With DFT (LDA), we obtain for a 2D form of TiSSe (No. 156) (2 layers) (remark: doubtful) a work function of 5.7 eV.
With revPBE, we obtain for the (11-20) surface of nickeline (NiAs) (P63/mmc) (9.1 Å film) a work function of 4.7 eV.
Calculations on the CsCl-type LaZn (110) surface (No. 221) (5.3 Å film) with PBE+D4 yield a work function of 2.8 eV.
With DFT-PBEsol, we obtain for the NbSiC2 (11-20) surface (No. 186) (8.0 Å film) a work function of 3.9 eV.
Calculations on the (11-20) surface of TaNbCN (R3m) (4.7 Å film) with DFT-PBE yield a work function of 4.2 eV.
Calculations on the (001) surface of B20 RuGe (P213) (7.2 Å film) with LAK yield a work function of 4.5 eV.
Calculations on the (10-10) surface of PdCo2Si6 (P-3m1) (13.1 Å film) with DFT-PBEsol yield a work function of 4.9 eV.
With DFT-PBE, we obtain for the (11-20) surface of WC-type NbN (P-6m2) (7.4 Å film) a work function of 4.0 eV. In experiments on NbN (phase not stated), the work function is 3.92 eV.
With DFT-HSE06, we obtain for a sheet of Ge3S2Se3Te (remark: doubtful: this k-mesh is coarse for a metal) a work function of 5.6 eV.
With DFT-PBE, we obtain for the Li2Au5 (100) surface (No. 12) (9.4 Å film) a work function of 4.1 eV.
With DFT-r2SCAN, we obtain for the CsCl-type YCu (110) surface (14.7 Å film) a work function of 3.3 eV.
Calculations on the RhPb2 (101) surface (No. 140) (4.4 Å film) with DFT-PBEsol yield a work function of 4.2 eV.